orthorhombic Be3 Se2 Te1 (132) in Imm2, no. 44
functional: r2SCAN+rVV10
γ$_{surf}$: 0.63 J m⁻²

triclinic Ba4 Ca1 Mg4 Na7 O32 P7 Si1 in P1, no. 1
functional: r2SCAN
elastic shear modulus: 52 GPa
elastic modulus: 130 GPa

tetragonal Ba1 O6 Si1 U1 (112) in P4$_2$/m, no. 84
functional: the study of adsorption in HSE06+D4 (starting from r2SCAN's structures)
HSE06+D4 adsorption energy of hydrogen: -0.40 eV

monoclinic Al1 In1 O1 Te2 in Cm, no. 8
functional: HSE06
computed band gap: 2.66 eV

Cu3Si2AsSe4 in Cm
functional: HSE06
computed minimum vertical gap between the valence and conduction bands: 0.46 eV
computed E$_g$^SOC: 0.40 eV
D$_{calc}$: 5.05 g/cm^3
E$_{hull}$ (compound itself excluded from the hull): 13 meV per atom

orthorhombic Ba1 Li4 Zn1 in Cmmm, no. 65
functional: r2SCAN
remark: the magnetic order is undecided
magnetic moment per atom: 0.06 μB/atom

K3Na9BiNb3O16 in R3m, neutral O vacancy
functional: r2SCAN
vacancy-induced change in total magnetic moment: 0.00 μ_B

ZnRe2N4 in Pnnm
functional: r2SCAN
mean atomic volume: 10.8 Å^3/atom

ZnAl in P-6m2
functional: r2SCAN
D$_{calc}$: 4.96 g/cm^3
E$_{hull}$ (compound itself excluded from the hull): 84 meV per atom
cohesion energy: 2.45 eV/atom
density of states at the Fermi energy: 0.34 per eV per atom

tetragonal Ge2 Re1 in I4/mmm, no. 139
functional: r2SCAN
mean atomic volume: 14.8 Å^3/atom

monoclinic ordered In$_{0.25}$Ga$_{0.75}$Sb$_{0.5}$As$_{0.5}$ in C2, no. 5
functional: r2SCAN+rVV10
elastic shear modulus: 36 GPa
elastic modulus: 89 GPa

trigonal B6 Li1 N4 in P$\bar{3}$m1, no. 164
functional: r2SCAN
computed band gap: 0.00 eV

orthorhombic Al1 Be1 Ga1 O4 in Pnma, no. 62, interstitial fluorine
functional: the study of a defect (r2SCAN, against HSE06's band edges, with one trapped carrier's self-interaction removed)
ΔE$_f$ of the defect at midgap under optimal growth conditions for its formation: 3.72 eV
F_i formation energy (E$_F$ at midgap, elemental F reference): 0.78 eV

hexagonal B9 In4 N13 in P$\bar{6}$m2, no. 187
functional: r2SCAN
mean atomic volume: 11.7 Å^3/atom

orthorhombic Ge2 La1 Ni1 (131) in Cmcm, no. 63
functional: r2SCAN
remark: on (131), next to La and Ni
energy of dissociatively adsorbed CH$_4$ with adjacent fragments, using the r²SCAN functional: 0.44 eV

orthorhombic As1 Bi7 Cu1 Ni3 O24 in Cmme, no. 67
functional: r2SCAN+U
D$_{calc}$: 8.14 g/cm^3
E$_{hull}$ (compound itself excluded from the hull): 58 meV per atom
density of states at the Fermi energy: 0.06 per eV per atom